When Sc₂Ti₃O₉ (space group C2/m, No. 12) (gap: HSE06, wavelength: 589, thickness: 500) is calculated with r2SCAN+rVV10 with independent particles and HSE06's gap, at 589 nm, the index of refraction at λ = 589 nm (if hν is below the direct bandgap) is 2.37 and the refractive-index anisotropy Δn at 589 nm (when below the direct energy gap) is 0.136.

We ran r2SCAN+rVV10 with independent particles and HSE06's gap, at 589 nm on Rb₄MgCl₆ (space group R3̄c, No. 167) (gap: HSE06, wavelength: 589, thickness: 500) and found that its index of refraction at λ = 589 nm (if hν is below the direct bandgap) is 1.61 and its refractive-index anisotropy Δn at 589 nm (when below the direct energy gap) is 0.009.

We ran r2SCAN+U with independent particles and r2SCAN+U's gap, at 589 nm on Li₁₂Fe₄SbO₃(HPO₄)₃(PO₄)₄(OH) (space group P1, No. 1) (gap: own, wavelength: 589, thickness: 500) and found that its index of refraction at λ = 589 nm (if hν is below the direct bandgap) is 1.77 and its refractive-index anisotropy Δn at 589 nm (when below the direct energy gap) is 0.108.

When CsGaS₂-mC16 (gap: HSE06, wavelength: 589, thickness: 500) is calculated with r2SCAN with independent particles and HSE06's gap, at 589 nm, the index of refraction at λ = 589 nm (if hν is below the direct bandgap) is 2.01 and the refractive-index anisotropy Δn at 589 nm (when below the direct energy gap) is 0.121.

When rock-salt SrO (space group Fm3̄m, No. 225) (gap: HSE06, wavelength: 589, thickness: 500) is calculated with r2SCAN with independent particles and HSE06's gap, at 589 nm, the index of refraction at λ = 589 nm (if hν is below the direct bandgap) is 1.86 and the refractive-index anisotropy Δn at 589 nm (when below the direct energy gap) is 0.000.

We ran r2SCAN+U with independent particles and HSE06's gap, at 589 nm on La2FeGaO6 (space group P21/c) (gap: HSE06, wavelength: 589, thickness: 500) and found that its index of refraction at λ = 589 nm (if hν is below the direct bandgap) is 2.20 and its refractive-index anisotropy Δn at 589 nm (when below the direct energy gap) is 0.032.

When YAlSe3 (space group P21/c) (gap: HSE06, wavelength: 589, thickness: 500) is calculated with r2SCAN with independent particles and HSE06's gap, at 589 nm, the index of refraction at λ = 589 nm (if hν is below the direct bandgap) is 2.55 and the refractive-index anisotropy Δn at 589 nm (when below the direct energy gap) is 0.012.

When MgGa₂GeN₄ (space group I4̄2m, No. 121) (gap: HSE06, wavelength: 589, thickness: 500) is calculated with r2SCAN with independent particles and HSE06's gap, at 589 nm, the index of refraction at λ = 589 nm (if hν is below the direct bandgap) is 2.25 and the refractive-index anisotropy Δn at 589 nm (when below the direct energy gap) is 0.020.

When CdBeS₂ (space group Pna2₁, No. 33) (gap: HSE06, wavelength: 589, thickness: 500) is calculated with r2SCAN with independent particles and HSE06's gap, at 589 nm, the index of refraction at λ = 589 nm (if hν is below the direct bandgap) is 2.38 and the refractive-index anisotropy Δn at 589 nm (when below the direct energy gap) is 0.060.

When Sc₂TiO₅ (space group Cmc2₁, No. 36) (gap: HSE06, wavelength: 589, thickness: 500) is calculated with r2SCAN with independent particles and HSE06's gap, at 589 nm, the index of refraction at λ = 589 nm (if hν is below the direct bandgap) is 2.06 and the refractive-index anisotropy Δn at 589 nm (when below the direct energy gap) is 0.045.

When MgAl2O4 spinel (space group Fd-3m) (gap: HSE06, wavelength: 589, thickness: 500) is calculated with r2SCAN with independent particles and HSE06's gap, at 589 nm, the index of refraction at λ = 589 nm (if hν is below the direct bandgap) is 1.68 and the refractive-index anisotropy Δn at 589 nm (when below the direct energy gap) is 0.000.

When wolframite InTaO₄ (space group P2/c, No. 13) (gap: G0W0, wavelength: 589, thickness: 500) is calculated with r2SCAN with independent particles and G0W0's gap, at 589 nm, the index of refraction at λ = 589 nm (if hν is below the direct bandgap) is 2.06 and the refractive-index anisotropy Δn at 589 nm (when below the direct energy gap) is 0.065.

When ZnIn₂SnO₆ (space group Ibca, No. 73) (gap: HSE06, wavelength: 589, thickness: 500) is calculated with r2SCAN with independent particles and HSE06's gap, at 589 nm, the index of refraction at λ = 589 nm (if hν is below the direct bandgap) is 2.01 and the refractive-index anisotropy Δn at 589 nm (when below the direct energy gap) is 0.005.

When Ba₃Mo₂O₉ (space group R3̄c, No. 167) (gap: HSE06, wavelength: 589, thickness: 500) is calculated with r2SCAN with independent particles and HSE06's gap, at 589 nm, the index of refraction at λ = 589 nm (if hν is below the direct bandgap) is 2.15 and the refractive-index anisotropy Δn at 589 nm (when below the direct energy gap) is 0.130.

We ran r2SCAN with independent particles and G0W0's gap, at 589 nm on HfSnO₄ (space group Cmmm, No. 65) (gap: G0W0, wavelength: 589, thickness: 500) and found that its index of refraction at λ = 589 nm (if hν is below the direct bandgap) is 1.96 and its refractive-index anisotropy Δn at 589 nm (when below the direct energy gap) is 0.103.

When In2Ge2O7 (space group Fd-3m) (gap: HSE06, wavelength: 589, thickness: 500) is calculated with r2SCAN with independent particles and HSE06's gap, at 589 nm, the index of refraction at λ = 589 nm (if hν is below the direct bandgap) is 2.02 and the refractive-index anisotropy Δn at 589 nm (when below the direct energy gap) is 0.000.

When zircon-type ScVO4 (space group I41/amd) (gap: G0W0, wavelength: 589, thickness: 500) is calculated with r2SCAN with independent particles and G0W0's gap, at 589 nm, the index of refraction at λ = 589 nm (if hν is below the direct bandgap) is 2.16 and the refractive-index anisotropy Δn at 589 nm (when below the direct energy gap) is 0.169.

When GaAlS₃ (space group Cc, No. 9) (gap: HSE06, wavelength: 589, thickness: 500) is calculated with r2SCAN with independent particles and HSE06's gap, at 589 nm, the index of refraction at λ = 589 nm (if hν is below the direct bandgap) is 2.32 and the refractive-index anisotropy Δn at 589 nm (when below the direct energy gap) is 0.026.

We ran r2SCAN+U with independent particles and HSE06's gap, at 589 nm on MnTeO3 (space group Pnma) (gap: HSE06, wavelength: 589, thickness: 500) and found that its index of refraction at λ = 589 nm (if hν is below the direct bandgap) is 2.21 and its refractive-index anisotropy Δn at 589 nm (when below the direct energy gap) is 0.132.